crystal  system  functional  remark  result
the third transition state in the aqueous cleavage of the Si-O bond of Si(OH)F2-OSi(OH)3 (a cluster model of SiO2) by HF with HCl  3 further explicit waters, etchant at 1 mol/L, its parts already together, associative path; at this point: Si-O breaks  B3LYP-D4/C-PCM  -  Si–O distance to the leaving group 2.177 Å; imaginary frequency (absolute value) 121 cm-1
amorphous In-Ga-Zn-O (In:Ga:Zn = 3:1:1)  Ga atom (with a share of the trapped electrons; neighbours O at 1.87, 1.87 and 1.93 Å; nearest metal In at 2.65 Å; 3.41 Å from the defect) at interstitial H (charge -1; as a hydroxyl; nearest metals Ga at 2.4 Å, In at 2.5 Å, In at 2.6 Å, Ga at 2.9 Å and In at 3.1 Å)  HSE06 on r²SCAN geometries  such values missed their lab check; a learned potential made the glass; it may ionize in a larger cell; metals trap two of the electrons, and in HSE06 such forms are almost never as stable as charge +1; includes a lasting rearrangement of the glass; the sign means little, as η is near 1  ⁷¹Ga quadrupole coupling C_Q (eQV_zz/h) 14.6 MHz; EFG asymmetry parameter η 0.76
a W vacancy near the interface of amorphous HfO2 on monolayer WSe2  3.2 Å into the monolayer WSe2 from interface 1, at a site bonded to 6 Se, Fermi level at the VBM of monolayer WSe2, against bcc W  HSE06+D3(BJ)  one site in one model; the carrier is trapped on other atoms nearby; not converged with the cell's size; a hybrid's energy for a metal is a doubtful reference; not checked against measurements  ΔE_f, charge state -3 8.19 eV
fluorinated wurtzite ZnO(10-10), with 11.9 F per nm²  ligand transfer F* + BI3 → I* + BFI2, which hands I to a top Zn atom (originally bonded to 4 F and 1 O), 1.34 nm² cell  RPBE//r²SCAN+rVV10  not checked against measurements; the surface is metastable, as it has a lower form  E_ads before reaction (negative = bound) 0.23 eV; energy of the adsorbed product state with respect to the separated reactants 0.12 eV; reaction energy with the surface in its lowest-energy configuration found, separated reactants to separated products -1.24 eV